First-principles data

HSE06 (partly with r2SCAN force constants) + T-matrix and Boltzmann transport predicts that interstitial Au in 3C-SiC (F-43m) (charge +1, no free-carrier scattering, 1e20 defects/cm³) (remark: the same calculation in r2SCAN missed its lab check on dopants that give free carriers; the defect's scattering is probably a little low; from a small supercell, whose images affect the defect strongly) has an average inverse phonon lifetime due to defects at 2 THz of 74 ns⁻¹, an average inverse phonon lifetime due to defects at 3 THz of 570 ns⁻¹, an average inverse phonon lifetime due to defects at 4 THz of 96 ns⁻¹, an average inverse phonon lifetime due to defects at 6 THz of 49 ns⁻¹, an average inverse phonon lifetime due to defects at 8 THz of 150 ns⁻¹ and an average inverse phonon lifetime due to defects at 12 THz of 210 ns⁻¹.
PBEsol (partly with r2SCAN force constants) + T-matrix and Boltzmann transport predicts that Si on Ga's site in β-Ga2O3 (C2/m) (tetrahedral Ga site, charge +1, no free-carrier scattering, 1e20 defects/cm³) (remark: the same calculation in r2SCAN missed its lab check on dopants that give free carriers; the defect's scattering is probably a little low) has an average inverse phonon lifetime due to defects at 1.5 THz of 1.2 ns⁻¹, an average inverse phonon lifetime due to defects at 2 THz of 8.4 ns⁻¹, an average inverse phonon lifetime due to defects at 3 THz of 41 ns⁻¹, an average inverse phonon lifetime due to defects at 4 THz of 57 ns⁻¹ and an average inverse phonon lifetime due to defects at 6 THz of 76 ns⁻¹.
r2SCAN + T-matrix and Boltzmann transport predicts that a substitutional Fe dopant (FeC) in cubic diamond (C) (uncharged defects, concentration 1×10^20 cm^-3) (remark: this method missed its lab check) has an average inverse phonon lifetime due to defects at 4 THz of 1.0 ns⁻¹, an average inverse phonon lifetime due to defects at 6 THz of 11 ns⁻¹, an average inverse phonon lifetime due to defects at 8 THz of 270 ns⁻¹, an average inverse phonon lifetime due to defects at 12 THz of 90 ns⁻¹, an average inverse phonon lifetime due to defects at 16 THz of 100 ns⁻¹ and an average inverse phonon lifetime due to defects at 24 THz of 100 ns⁻¹.
r2SCAN + T-matrix and Boltzmann transport predicts that Mg on Al's site in zinc-blende AlP (F-43m) (charge -1, no free-carrier scattering, 1e20 defects/cm³) (remark: this method missed its lab check on dopants that give free carriers; the defect's scattering is probably a little low) has an average inverse phonon lifetime due to defects at 1 THz of 0.043 ns⁻¹, an average inverse phonon lifetime due to defects at 1.5 THz of 0.23 ns⁻¹, an average inverse phonon lifetime due to defects at 2 THz of 0.89 ns⁻¹, an average inverse phonon lifetime due to defects at 3 THz of 16 ns⁻¹, an average inverse phonon lifetime due to defects at 4 THz of 71 ns⁻¹ and an average inverse phonon lifetime due to defects at 6 THz of 38 ns⁻¹.
PBEsol (partly with r2SCAN force constants) + T-matrix and Boltzmann transport gives interstitial C in BN (F-43m) (charge +1, 1 unpaired electron, no free-carrier scattering, 1e20 defects/cm³) (remark: the same calculation in r2SCAN missed its lab check on dopants that give free carriers; the defect's scattering is probably a little low; leaves out scattering by the defect's spin or reorientation; from a small supercell, whose images affect the defect strongly) an average inverse phonon lifetime due to defects at 3 THz of 0.42 ns⁻¹, an average inverse phonon lifetime due to defects at 4 THz of 1.5 ns⁻¹, an average inverse phonon lifetime due to defects at 6 THz of 12 ns⁻¹, an average inverse phonon lifetime due to defects at 8 THz of 71 ns⁻¹, an average inverse phonon lifetime due to defects at 12 THz of 230 ns⁻¹ and an average inverse phonon lifetime due to defects at 16 THz of 150 ns⁻¹.
r2SCAN + T-matrix and Boltzmann transport gives a vacancy on O's site in monoclinic HfO2 (threefold-coordinated O site, +2 charge state, free-carrier scattering neglected, defect concentration 1×10²⁰ cm⁻³) (remark: this method missed its lab check on dopants that give free carriers; the defect's scattering is probably a little low; the host's anharmonic force constants fit less well than usual; a lower structure may have been missed; this charge state may not be the stable one) an average inverse phonon lifetime due to defects at 1.5 THz of 4.1 ns⁻¹, an average inverse phonon lifetime due to defects at 2 THz of 16 ns⁻¹, an average inverse phonon lifetime due to defects at 3 THz of 60 ns⁻¹, an average inverse phonon lifetime due to defects at 4 THz of 74 ns⁻¹, an average inverse phonon lifetime due to defects at 6 THz of 100 ns⁻¹ and an average inverse phonon lifetime due to defects at 8 THz of 130 ns⁻¹.
PBEsol (partly with r2SCAN force constants) + T-matrix and Boltzmann transport gives Sn on In's site in wurtzite InN (P63mc) (charge +1, no free-carrier scattering, 1e20 defects/cm³) (remark: the same calculation in r2SCAN missed its lab check on dopants that give free carriers; the defect's scattering is probably a little low; the host's gap nearly or wholly closes in this functional) an average inverse phonon lifetime due to defects at 0.5 THz of 0.0033 ns⁻¹, an average inverse phonon lifetime due to defects at 1 THz of 0.052 ns⁻¹, an average inverse phonon lifetime due to defects at 1.5 THz of 0.25 ns⁻¹, an average inverse phonon lifetime due to defects at 2 THz of 0.88 ns⁻¹, an average inverse phonon lifetime due to defects at 3 THz of 6.1 ns⁻¹ and an average inverse phonon lifetime due to defects at 4 THz of 8.0 ns⁻¹.
HSE06 (partly with r2SCAN force constants) + T-matrix and Boltzmann transport gives Mg replacing Al (MgAl) in corundum (Al2O3) ([defect] = 1×10²⁰ cm⁻³, q = -1, ignoring scattering from mobile carriers) (remark: the same calculation in r2SCAN missed its lab check on dopants that give free carriers; the defect's scattering is probably a little low) an average inverse phonon lifetime due to defects at 2 THz of 0.043 ns⁻¹, an average inverse phonon lifetime due to defects at 3 THz of 0.22 ns⁻¹, an average inverse phonon lifetime due to defects at 4 THz of 0.76 ns⁻¹, an average inverse phonon lifetime due to defects at 6 THz of 5.9 ns⁻¹, an average inverse phonon lifetime due to defects at 8 THz of 23 ns⁻¹ and an average inverse phonon lifetime due to defects at 12 THz of 62 ns⁻¹.
PBEsol (partly with r2SCAN force constants) + T-matrix and Boltzmann transport gives the H interstitial (H_i) in ZnO ([defect] = 1×10²⁰ cm⁻³, q = +1, ignoring scattering from mobile carriers) (remark: the same calculation in r2SCAN missed its lab check on dopants that give free carriers; the defect's scattering is probably a little low; the longest shear waves are probably too slow; rough, as an atom is too loosely held to be harmonic) an average inverse phonon lifetime due to defects at 0.5 THz of 0.26 ns⁻¹ and an average inverse phonon lifetime due to defects at 1 THz of 7.0 ns⁻¹.
HSE06 (partly with r2SCAN force constants) + T-matrix and Boltzmann transport gives P on As's site in cubic BAs (F-43m) (neutral, 1e20 defects/cm³) (remark: the same calculation in r2SCAN missed its lab check) an average inverse phonon lifetime due to defects at 1.5 THz of 0.072 ns⁻¹, an average inverse phonon lifetime due to defects at 2 THz of 0.23 ns⁻¹, an average inverse phonon lifetime due to defects at 3 THz of 1.2 ns⁻¹, an average inverse phonon lifetime due to defects at 4 THz of 4.7 ns⁻¹, an average inverse phonon lifetime due to defects at 6 THz of 33 ns⁻¹ and an average inverse phonon lifetime due to defects at 8 THz of 54 ns⁻¹.
HSE06 (partly with r2SCAN force constants) + T-matrix and Boltzmann transport predicts that P on Ga's site in zinc-blende GaAs (F-43m) (charge +1, 1 unpaired electron, no free-carrier scattering, 1e20 defects/cm³) (remark: the same calculation in r2SCAN missed its lab check on dopants that give free carriers; the defect's scattering is probably a little low; leaves out scattering by the defect's spin or reorientation; from a small supercell, whose images affect the defect strongly) has an average inverse phonon lifetime due to defects at 0.5 THz of 0.70 ns⁻¹, an average inverse phonon lifetime due to defects at 1 THz of 30 ns⁻¹, an average inverse phonon lifetime due to defects at 1.5 THz of 200 ns⁻¹, an average inverse phonon lifetime due to defects at 2 THz of 93 ns⁻¹, an average inverse phonon lifetime due to defects at 3 THz of 49 ns⁻¹ and an average inverse phonon lifetime due to defects at 4 THz of 29 ns⁻¹.
r2SCAN + T-matrix and Boltzmann transport gives Zr replacing In (ZrIn) in ZnInGaO4 (R3m) (ordered structure, +1 charge state, defect concentration 1×10²⁰ cm⁻³, electron-phonon scattering neglected) (remark: this method missed its lab check on dopants that give free carriers; the defect's scattering is probably a little low; the change in the bonds probably reaches beyond the atoms calculated; the real, disordered material conducts heat much less well) an average inverse phonon lifetime due to defects at 0.5 THz of 0.0030 ns⁻¹, an average inverse phonon lifetime due to defects at 1 THz of 0.049 ns⁻¹, an average inverse phonon lifetime due to defects at 1.5 THz of 0.29 ns⁻¹, an average inverse phonon lifetime due to defects at 2 THz of 1.6 ns⁻¹, an average inverse phonon lifetime due to defects at 3 THz of 28 ns⁻¹ and an average inverse phonon lifetime due to defects at 4 THz of 23 ns⁻¹.
HSE06 (partly with r2SCAN force constants) + T-matrix and Boltzmann transport gives interstitial Li in zinc-blende GeSi (F-43m) (ordered model, charge +1, no free-carrier scattering, 1e20 defects/cm³) (remark: the same calculation in r2SCAN missed its lab check on dopants that give free carriers; the real, disordered material conducts heat much less well) an average inverse phonon lifetime due to defects at 0.5 THz of 0.00068 ns⁻¹, an average inverse phonon lifetime due to defects at 1 THz of 0.012 ns⁻¹, an average inverse phonon lifetime due to defects at 1.5 THz of 0.076 ns⁻¹, an average inverse phonon lifetime due to defects at 2 THz of 0.35 ns⁻¹, an average inverse phonon lifetime due to defects at 3 THz of 9.9 ns⁻¹ and an average inverse phonon lifetime due to defects at 4 THz of 23 ns⁻¹.
HSE06 (partly with r2SCAN force constants) + T-matrix and Boltzmann transport gives Cu replacing Ga (CuGa) in GaN (charge state -1, 1 unpaired electron, free-carrier scattering neglected, defect concentration 1 × 10²⁰ cm⁻³) (remark: the same calculation in r2SCAN missed its lab check on dopants that give free carriers; the defect's scattering is probably a little low; leaves out scattering by the defect's spin or reorientation) an average inverse phonon lifetime due to defects at 1 THz of 1.8 ns⁻¹, an average inverse phonon lifetime due to defects at 1.5 THz of 12 ns⁻¹, an average inverse phonon lifetime due to defects at 2 THz of 59 ns⁻¹, an average inverse phonon lifetime due to defects at 3 THz of 140 ns⁻¹, an average inverse phonon lifetime due to defects at 4 THz of 99 ns⁻¹ and an average inverse phonon lifetime due to defects at 6 THz of 43 ns⁻¹.
r2SCAN + T-matrix and Boltzmann transport gives the F interstitial (F_i) in c-In2O3 ([defect] = 1×10²⁰ cm⁻³, q = -1, ignoring scattering from mobile carriers) (remark: this method missed its lab check on dopants that give free carriers; the defect's scattering is probably a little low) an average inverse phonon lifetime due to defects at 0.5 THz of 0.031 ns⁻¹, an average inverse phonon lifetime due to defects at 1 THz of 0.40 ns⁻¹, an average inverse phonon lifetime due to defects at 1.5 THz of 1.7 ns⁻¹, an average inverse phonon lifetime due to defects at 2 THz of 4.9 ns⁻¹, an average inverse phonon lifetime due to defects at 3 THz of 22 ns⁻¹ and an average inverse phonon lifetime due to defects at 4 THz of 32 ns⁻¹.
PBEsol (partly with r2SCAN force constants) + T-matrix and Boltzmann transport gives Li replacing Mg (LiMg) in MgO ([defect] = 1×10²⁰ cm⁻³, q = -1, ignoring scattering from mobile carriers) (remark: the same calculation in r2SCAN missed its lab check on dopants that give free carriers; the defect's scattering is probably a little low) an average inverse phonon lifetime due to defects at 2 THz of 0.11 ns⁻¹, an average inverse phonon lifetime due to defects at 3 THz of 0.44 ns⁻¹, an average inverse phonon lifetime due to defects at 4 THz of 1.2 ns⁻¹, an average inverse phonon lifetime due to defects at 6 THz of 7.3 ns⁻¹, an average inverse phonon lifetime due to defects at 8 THz of 49 ns⁻¹ and an average inverse phonon lifetime due to defects at 12 THz of 92 ns⁻¹.
r2SCAN + T-matrix and Boltzmann transport gives a substitutional S dopant (SSi) in Si ([defect] = 1×10²⁰ cm⁻³, q = +2, ignoring scattering from mobile carriers) (remark: this method missed its lab check on dopants that give free carriers) an average inverse phonon lifetime due to defects at 1 THz of 0.030 ns⁻¹, an average inverse phonon lifetime due to defects at 1.5 THz of 0.16 ns⁻¹, an average inverse phonon lifetime due to defects at 2 THz of 0.57 ns⁻¹, an average inverse phonon lifetime due to defects at 3 THz of 4.2 ns⁻¹, an average inverse phonon lifetime due to defects at 4 THz of 31 ns⁻¹ and an average inverse phonon lifetime due to defects at 6 THz of 38 ns⁻¹.
HSE06 (partly with r2SCAN force constants) + T-matrix and Boltzmann transport predicts that Hf on Ga's site in zinc-blende GaP (F-43m) (charge +1, no free-carrier scattering, 1e20 defects/cm³) (remark: the same calculation in r2SCAN missed its lab check on dopants that give free carriers; the defect's scattering is probably a little low; from a small supercell, whose images affect the defect strongly) has an average inverse phonon lifetime due to defects at 0.5 THz of 0.048 ns⁻¹, an average inverse phonon lifetime due to defects at 1 THz of 1.1 ns⁻¹, an average inverse phonon lifetime due to defects at 1.5 THz of 12 ns⁻¹, an average inverse phonon lifetime due to defects at 2 THz of 210 ns⁻¹ and an average inverse phonon lifetime due to defects at 3 THz of 82 ns⁻¹.
HSE06 (partly with r2SCAN force constants) + T-matrix and Boltzmann transport gives the Fe interstitial (Fe_i) in AlN (defect conc. 1E20/cm³, zero charge, 2 unpaired e⁻) (remark: the same calculation in r2SCAN missed its lab check; leaves out scattering by the defect's spin or reorientation) an average inverse phonon lifetime due to defects at 2 THz of 1.0 ns⁻¹, an average inverse phonon lifetime due to defects at 3 THz of 9.8 ns⁻¹, an average inverse phonon lifetime due to defects at 4 THz of 170 ns⁻¹, an average inverse phonon lifetime due to defects at 6 THz of 160 ns⁻¹, an average inverse phonon lifetime due to defects at 8 THz of 120 ns⁻¹ and an average inverse phonon lifetime due to defects at 12 THz of 94 ns⁻¹.